Computed values

Task: estimate the PBEsol ΔSCF on r2SCAN+rVV10 geometries result for a surface W atom (bonded to H and 10 W, and to O of the adsorbate; 0.1 Å above the adsorbate-free surface's top heavy atom) beside the adsorbed product of the step OH* → O* + H* (earlier: OH is adsorbed alone) on bare W(110) slab (surface coverage 0.88 nm⁻²) (remark: its lab check passed, but had no case like this; the product may have lower forms).
Answer: W 4f7/2 BE (vs. EF, one-point calibration to experiment) 31.52 eV and tungsten 4f7/2 core-electron binding energy shift (ΔCEBE) from the same level in the substrate 0.13 eV